Relaxed structures from a DFT study of these cases:
- the sublimation Y2(C2H12B2N)6(s) → Y2(C2H12B2N)6(g) (C2H12B2N has SMILES [BH3-][N+]([BH3-])(C)C); molecular crystal
- the sublimation 1/2 Y2(C2H12B2N)6(s) → YB6C6H36N3(g) (C2H12B2N has SMILES [BH3-][N+]([BH3-])(C)C); molecular crystal
- solid Y2(C2H12B2N)6 (C2H12B2N has SMILES [BH3-][N+]([BH3-])(C)C); molecular crystal
- gaseous Y2(C2H12B2N)6 (C2H12B2N has SMILES [BH3-][N+]([BH3-])(C)C)
- gaseous YB6C6H36N3, the monomer of Y2(C2H12B2N)6 (C2H12B2N has SMILES [BH3-][N+]([BH3-])(C)C)

They can include metastable forms, forms that only their symmetry keeps from distorting, and reference structures, such as a clean host or a free molecule. Many lattices were held, and may come from another functional.

A free molecule (6 B, 6 C, 36 H, 3 N and 1 Y atoms), relaxed in rev-vdW-DF2:
52
pbc="F F F"
H -1.703 3.256 1.009
H -1.818 1.334 0.458
H -0.015 2.232 0.67
H 0.734 2.721 2.97
H -0.201 2.318 4.444
H -0.75 3.648 3.357
H -2.37 1.241 4.241
H -3.028 0.873 2.615
H -2.922 2.576 3.161
H -3.302 -3.759 -0.339
H -2.288 -3.232 1.042
H -1.811 -4.677 0.095
H -2.469 -3.503 -2.607
H -0.975 -4.414 -2.171
H -0.855 -2.775 -2.887
H 4.029 2.619 -1.433
H 2.339 3.152 -1.166
H 2.938 2.912 -2.838
H 4.465 0.374 -2.255
H 3.367 0.665 -3.656
H 3.098 -0.739 -2.574
H 0.748 0.344 2.149
H -3.268 -1.407 -1.363
H 0.564 -3.762 -0.225
H 3.749 0.654 0.192
H 0.929 1.423 -3.411
H -0.27 -0.163 3.798
H -1.081 -0.514 2
H -1.44 -0.651 -1.672
H -2.134 -0.913 0.212
H -0.027 -2.153 0.811
H 0.631 -1.959 -1.094
H 2.218 -0.569 -0.223
H 1.874 1.32 0.42
H 0.319 1.695 -1.522
H 0.725 -0.166 -2.209
B -1.169 2.174 1.108
C -0.274 2.657 3.4
C -2.436 1.589 3.2
C -2.272 -3.679 0.039
C -1.443 -3.419 -2.22
C 2.995 2.545 -1.803
C 3.428 0.307 -2.617
N -1.073 1.682 2.614
N -1.471 -2.811 -0.863
N 2.544 1.129 -1.75
B -0.381 0.255 2.667
B -2.137 -1.372 -0.935
B 0.012 -2.688 -0.312
B 2.625 0.608 -0.254
B 1.05 1.023 -2.274
Y 0 0 0
